First-principles data

- PSSc$_2$ in R$\bar{3}$m, no. 166: DFT (PBEsol) bulk modulus B$_0$ 105 GPa
- CuZnVO$_4$ (copper zinc vanadium oxide) in R3, no. 146: r²SCAN+U bulk modulus B$_0$ 107 GPa
- Dy9S8F11 in C2/m: r²SCAN+rVV10 bulk modulus B$_0$ 120 GPa
- ScRu$_2$Ge$_2$ (scandium ruthenium germanide) in I4/mmm, no. 139: DFT (PBEsol) bulk modulus B$_0$ 157 GPa
- intermetallic Ti$_2$VW in F$\bar{4}$3m, no. 216: r2SCAN meta-GGA bulk modulus B$_0$ 157 GPa
- intermetallic Hf$_2$Ni$_4$Cu in C2/m, no. 12: r2SCAN meta-GGA bulk modulus B$_0$ 176 GPa
- Ca4GeTe5 in R-3m: r²SCAN+rVV10 bulk modulus B$_0$ 44 GPa
- CaCo$_2$Si$_2$ (calcium cobalt silicide) in I4/mmm, no. 139: r2SCAN meta-GGA bulk modulus B$_0$ 120 GPa